Calculated properties

| Compound | System | measured | Theory | Remark | Result |
|---|---|---|---|---|---|
| tetragonal titanium trialuminide (101) on rhombohedral indium monoselenide (0001) | - | - | r2SCAN+rVV10 | this method failed a lab check: work of separation | work of separation 1.19 J/m² |
| interface of gallium arsenide with In0.5Al0.5P on GaAs(001) | - | the interface of GaAs with In0.5Al0.5P: conduction band offset = 0.31 eV (In0.5Al0.5P's edge is the higher), valence band offset = 0.62 eV (GaAs's edge is the higher) | HSE06 + SOC | - | electron barrier from the first layer into the second 0.136 eV; hole barrier from the first layer into the second 0.759 eV; theoretical first layer's gap 1.304 eV; theoretical second layer's gap 2.199 eV |
| ZrW2/aluminum nitride (0001) | - | - | DFT (r2SCAN) | - | interface energy 1.78 J/m² |
| perovskite yttrium scandate (001) covered by palmierite-type barium orthovanadate (01-12) | - | - | r2SCAN+rVV10 with HSE06 band edges | - | valence offset (film less substrate) -1.40 eV; conduction offset (film less substrate) -2.36 eV |
| interface of AlAs0.5625Sb0.4375 with Al0.1875Ga0.8125As0.5625Sb0.4375 on InP(001) | - | - | HSE06 + SOC | - | electron barrier from the first layer into the second -0.204 eV; hole barrier from the first layer into the second -0.414 eV; theoretical first layer's gap 1.553 eV; theoretical second layer's gap 0.935 eV |
| Imma BaAg2(112) on P42/mnm TiO2(100) | - | - | r2SCAN+rVV10 | - | shortest distance across 2.29 Å; interface dipole -2.86 eV |
| tetragonal Ga2AsP(112) [zincblende (110)] on silicon carbide (110) (F-43m) | - | - | r2SCAN+rVV10 | - | work of separation 2.34 J/m²; shortest distance across 1.98 Å; interface dipole -0.44 eV |
| tantalum disulfide/germanium(110) | - | - | DFT (r2SCAN) | - | interface energy 0.71 J/m² |
| interstitial Br at the Ge/Si0.25Ge0.75(001) interface | 2D concentration of 1.59×10¹⁴ atoms per cm² | - | hybrid DFT (HSE06) | the alloy is an ordered stand-in | energy relative to the main interface site (as an interstitial, in the interior of Si0.25Ge0.75) 0.14 eV; energy relative to the main interface site (as an interstitial, in the interface) 0.00 eV; energy relative to the main interface site (as an interstitial, in the interior of Ge) 1.72 eV |
| Hf3Rh5/zinc oxide (0001) | - | - | DFT (r2SCAN) | - | interface energy -1.32 J/m² |
| LaGe on H-terminated diamond(001) | - | - | r2SCAN with HSE06 band edges | this method failed its lab check | electron barrier 2.35 eV; hole barrier 2.95 eV |
| tin disulfide/platinum disulfide van der Waals heterostructure | - | - | r2SCAN+rVV10 with HSE06 band edges | - | electron barrier from the lower sheet into the upper -0.668 eV |